Ti$_{2}$Sn$_{3}$O$_{10}$ (P4$_{2}$/mnm)
functional: DFT (PBEsol)
remark: doubtful: it includes the strain energy of another functional's geometry
ΔE relative to the Cmm2 configuration: -5.693 meV atom⁻¹

Nb$_{4}$CN$_{3}$ (Amm2), P-6m2-ordered
functional: BLYP
remark: doubtful: it includes the strain energy of another functional's geometry
ΔE relative to the Cmm2 configuration: -0.879 meV atom⁻¹

Li$_{3}$TaSe$_{2}$Te$_{2}$ (Cc)
functional: DFT (PBEsol)
ΔE relative to the Cmm2 configuration: 1.153 meV atom⁻¹

In2Al2P3Sb (Amm2), Ima2 order
functional: r2SCAN meta-GGA
remark: doubtful: it includes the strain energy of another functional's geometry
ΔE relative to the Cmm2 configuration: 8.915 meV atom⁻¹